Calculated properties

Mo(HBr)(NH)Br adsorbed on Mo/N-terminated β-Mo2N(001) / rev-vdW-DF2 (remark: the program warned about an electronic state) / length of the N–H bond in the adsorbed state 1.02 angstrom